DFT results

Within PBEsol, Y2IrCo3 in R-3m (remark: doubtful: it relaxed to a cell whose proportions differ from the given one's by over 8%) is found to have a lowest optical phonon frequency at Γ (imaginary shown as negative) of 89.83 cm^-1.